First-principles data

compound	symmetry	theory	result	observed
orthorhombic RhMn₃	Immm, orthorhombic	r2SCAN meta-GGA	maximum local moment m_max 3.77 Bohr magnetons; saturation magnetisation μ_0M_s 0.00 T; spin polarization ratio at the Fermi energy (absolute value) 0.0 %; energy change from FM to the most stable non-FM ordering -236 meV per magnetic atom	RhMn3 (Pm-3m): ordered moment = 3.5 μB (for Mn, triangular structure, neutron diffraction)
orthorhombic CoWSi	Imma, orthorhombic	r2SCAN meta-GGA	density 12.53 g/cm^3; energy relative to the most stable decomposition products 9 meV/atom; cohesive energy 6.13 eV per atom; total DOS at the Fermi energy 0.46 per eV per atom	-
triclinic IrMgCaSrO₆	P1, triclinic	r2SCAN meta-GGA	ΔHf -2.3 eV per atom	-
V5C2H4	I4/mmm	DFT (PBE)	cell volume per atom 8 Å^3/atom	-